Computed values

Formula & Space group & Case & Theory & Result \\
\hline
vanadium oxide V$_{5}$O$_{12}$ & #5 & on the lattice of Nb5O12 & PBE & net moment 0.1 μB/atom \\
Mg$_{3}$SeTe$_{2}$ & #44 & - & SevenNet-0 (machine-learned potential) & volume 32 Å³/atom \\
Tl2ClBr & P4/mmm & - & LDA & energy of formation -1.1 eV/atom \\
Ru-Co-Ni-Al compound RuCoNi$_{2}$Al$_{5}$ & #25 & at 8 GPa & PBEsol & longest distance from Ru to its first shell of neighbours 2.834 Å; change in volume -5.359 % \\
Ge$_{2}$SbGaSe$_{5}$ & #156 & - & LDA & energy of formation -0.3 eV/atom \\
Ge$_{4}$SSe$_{2}$Te & #6 & +1% uniaxial strain along [010] & LDA & calculated smallest direct gap 0.583 eV \\
cadmium zinc telluride Cd$_{2}$ZnTe$_{3}$ & #119 & - & PBEsol & volume 32 Å³/atom \\
barium magnesium telluride BaMgTe$_{4}$ & #14 & - & LAK & hole mass (harmonic mean over directions) 0.583 m_e \\
PbZrS3 & P4mm & - & PBEsol & calculated smallest direct gap 1.713 eV \\
manganese ruthenium nickel germanide MnRuNiGe & #216 & - & MACE-MPA-0 (machine-learned potential) & lowest optical phonon at the zone centre (negative if imaginary) 169.8 cm⁻¹ \\
tungsten rhenium selenide WReSe$_{4}$ & #6 & - & PBE+D3(BJ) & volume 20 Å³/atom \\
rhenium molybdenum sulfide ReMo$_{3}$S$_{8}$ & #187 & - & PBE+D3(BJ) & energy of formation -0.8 eV/atom \\